{"compound": "4H-silicon carbide", "space_group": "P6_3mc", "system": "Ti_Si-Cl_C complex, 4H polytype, charge 0, spin 1/2, on the quasi-cubic site of C and the quasi-cubic site of Si, about Cs symmetry, nucleus: Si with 4 C at 1.84 to 1.94 Å, 2.7 Å from the atom with the most spin, mean of 2 alike", "method": "PBEsol on HSE06 geometries", "remark": "the ground state is unsure; the isotropic part lacks core polarization", "isotropic ²⁹Si hyperfine coupling a [MHz]": -32.3, "axial ²⁹Si hyperfine coupling b (A∥ = a + 2b) [MHz]": -0.75}
{"compound": "silicon (Si)", "system": "Se_Si-Au_Si complex, charge +2, spin 1/2, about Cs symmetry, nucleus: Si with 3 Si at 2.32 to 2.38 Å and 1 Au at 2.43 Å, 4.04 Å from the atom with the most spin, mean of 2 alike", "method": "DD-PBE0 on HSE06 geometries", "remark": "the isotropic part lacks core polarization", "isotropic ²⁹Si hyperfine coupling a [MHz]": -15.4, "axial ²⁹Si hyperfine coupling b (A∥ = a + 2b) [MHz]": -8.38}
{"compound": "zircon-type hafnium silicate", "system": "V_O-P_Si complex, charge 0, spin 1/2, about Cs symmetry, nucleus: Si with 4 O at 1.63 Å, 7.21 Å from the atom with the most spin", "method": "r2SCAN on HSE06 geometries", "remark": "this charge is never the stable one; the isotropic part lacks core polarization", "isotropic ²⁹Si hyperfine coupling a [MHz]": -11.5, "axial ²⁹Si hyperfine coupling b (A∥ = a + 2b) [MHz]": -0.63}
{"compound": "zinc-blende SiGe", "space_group": "F-43m", "system": "interstitial Co, an ordered alloy, charge 0, spin 3/2, about Td symmetry, nucleus: Si with 4 Ge at 2.40 Å, 9.9 Å from the atom with the most spin, mean of 12 alike", "method": "DD-PBE0 on HSE06 geometries", "remark": "the isotropic part lacks core polarization", "isotropic ²⁹Si hyperfine coupling a [MHz]": -1.15, "axial ²⁹Si hyperfine coupling b (A∥ = a + 2b) [MHz]": -0.09}
{"compound": "α-quartz silica", "system": "O_i-Zr_Si complex, charge -1, spin 1/2, about C1 symmetry, nucleus: Si with 4 O at 1.59 to 1.63 Å, 2.92 Å from the atom with the most spin", "method": "DD-PBE0 on HSE06 geometries", "remark": "the isotropic part lacks core polarization", "isotropic ²⁹Si hyperfine coupling a [MHz]": 1.25, "axial ²⁹Si hyperfine coupling b (A∥ = a + 2b) [MHz]": -0.46}
{"compound": "hexagonal lanthanum oxide", "space_group": "P-3m1", "system": "Si_La-Ge_La complex, charge +1, spin 1/2, about C1 symmetry, nucleus: Si with 4 O at 1.64 to 1.67 Å and 2 La at 3.24 to 3.25 Å, part of the defect, 3.73 Å from the atom with the most spin", "method": "PBEsol on HSE06 geometries", "remark": "this charge is never the stable one; the isotropic part lacks core polarization", "isotropic ²⁹Si hyperfine coupling a [MHz]": -0.75, "axial ²⁹Si hyperfine coupling b (A∥ = a + 2b) [MHz]": -0.36}
{"compound": "β-Si3N4", "space_group": "P63/m", "system": "C on N's site next to Si on N's site, charge -1, spin 1/2, on the N site with 3 Si at a mean 1.73 Å and the N site with 3 Si at a mean 1.73 Å, about C1 symmetry, nucleus: Si with 4 N at 1.69 to 1.74 Å, 3.05 Å from the atom with the most spin", "method": "DD-PBE0 on HSE06 geometries", "remark": "this charge is never the stable one; the isotropic part lacks core polarization", "isotropic ²⁹Si hyperfine coupling a [MHz]": -50.4, "axial ²⁹Si hyperfine coupling b (A∥ = a + 2b) [MHz]": -2.29}